LDA run on AgBS2 (#161) (remark: doubtful: it includes the strain energy of another functional's geometry) finished: formation energy from the elements = -0.36 eV/atom
MACE-MPA-0 (machine-learned potential) run on BeHg3S4 (P-43m) finished: formation energy from the elements = -0.32 eV/atom
HSE run on InMoO4 (#109) (remark: doubtful: it includes the strain energy of another functional's geometry) finished: formation energy from the elements = -1.74 eV/atom
r²SCAN run on MoTe8Ti2Zr (#10) (remark: not the ground state; doubtful: it includes the strain energy of another functional's geometry) finished: formation energy from the elements = -0.70 eV/atom